Computed values

* InGa2N2As [Cm]: vdW-DF2 (remark: doubtful: it includes the strain energy of another functional's geometry) energy relative to the composition-weighted average of In3N2As and Ga3N2As in their Imm2 forms -1.416 meV atom⁻¹